Computed values

Compound	Functional	Remark	Sheet density [10¹²/cm²]	Average potential barrier height [eV]	Smallest out-of-plane buckling of a nitride atomic layer [Å]	Electron gas depth [Å]	Subband spacing [eV]
TiC on nitride planes Al·Al·Al·Al·Al·Al·Al·Al·Al·Al·Al·Al·Al·Al on GaN at +0.5% strain, In in channel plane 2	LDA	planes in order from the GaN	32.0	2.14	0.53	3.40	0.806
NbN on nitride planes Al·Al·Al·Ga·Ga·Ga·Al·Al·Ga·Ga·Ga on GaN at +0% strain, In in channel plane 5	LDA	planes in order from the GaN	10.6	1.25	0.55	9.69	0.893
eight-monolayer aluminum nitride barrier between TiN and −2.4%-strained GaN with indium in channel plane 3	PBE	planes in order from the GaN	18.3	1.94	0.61	5.99	1.16
NbC/(AlN)_13/GaN stack with ε = −2% and In at channel plane 4	PBE	planes in order from the GaN	23.5	2.07	0.60	8.11	1.15